alpha-TeO2 (P41212), +1.2% uniaxial strain along [100] by DFT-PBEsol -> calculated band gap 2.85 eV [experimental value: unstrained TeO2 (α, P41212): optical gap 3.75 eV]
Cd4Mg3S5Se2 (R3m), lattice fixed to that of Mg3Zn4S5Se2 by DFT-HSE06 -> calculated band gap 2.92 eV
Zn2Ag4Ca (I4/mmm) by N12 -> calculated band gap 0.00 eV
AlTi2HfC4 (Pmmm) by DFT-HSE06 -> calculated band gap 0.00 eV